Calculated properties

| crystal | case | method | remark | result |
|---|---|---|---|---|
| the aqueous oxidation of the Si-H bond of Si(OH)-H on an edge of a ten-atom cage cut from silicon and capped with H, as on a (100) face (a cluster model of silicon) by H2O2 with HF | 3 further explicit waters, etchant at 1 mol/L, its parts already together, an alternative to the lowest path found, one-step oxidation | LC-ωPBE-D3(BJ)/SMD//B3LYP-D4 | this method missed its lab check | Δ‡G at 25 °C (greatest increase from the reactants or any preceding local minimum) 156.4 kJ mol⁻¹ |
| gaseous MoCpCl | name: chloro(cyclopentadienyl)molybdenum | G0W0@ωB97X-D3(BJ)//ωB97X-D3(BJ) | not checked against measurements | vertical ionization energy from occupied level 13 (counted from the HOMO, degenerate levels as one) 23.2 eV; vertical ionization energy from occupied level 14 (counted from the HOMO, degenerate levels as one) 23.6 eV; vertical ionization energy from occupied level 15 (counted from the HOMO, degenerate levels as one) 27.5 eV |